When CrFeNi8 (P4/m, #83) (SL with (m, n) = (1, 1)) is calculated with r2SCAN meta-GGA, the volume is 10.9 Å³ per atom.

We ran rev-vdW-DF2 on NbS2H (R3m, #160) and found that its volume is 14.9 Å³ per atom.

When Hf4CuZnGa2 (R-3m, #166) is calculated with SevenNet-0 (machine-learned potential), the volume is 17.8 Å³ per atom.

When YLu (P-3m1, #164) (SL with (m, n) = (4, 4)) is calculated with SevenNet-0 (machine-learned potential), the volume is 31.1 Å³ per atom.

We ran DFT (PBEsol) on YGaSiGe (P4/mmm, #123) (SL with (m, n) = (1, 1)) and found that its volume is 18.4 Å³ per atom.

We ran HSE12s on YSiGe (P6/mmm, #191) (SL with (m, n) = (1, 1)) and found that its volume is 20.4 Å³ per atom.

We ran PET-OMat-S (machine-learned potential) on Ti2WAl2Ga (C2/m, #12) and found that its volume is 16.3 Å³ per atom.

When Ta3Zn (Pm-3n, #223) is calculated with DFT (PBEsol), the volume is 16.7 Å³ per atom.